{"compound": "At1 Ca2 O6 Rb1", "space_group": "R-3, rhombohedral", "method": "HSE06", "heat of formation [eV/atom]": -1.67}
{"compound": "Hg6 In3 Nb2 Ta1", "space_group": "Cmmm, orthorhombic", "method": "PET-OMAD-S (machine-learned potential)", "heat of formation [eV/atom]": 0.18}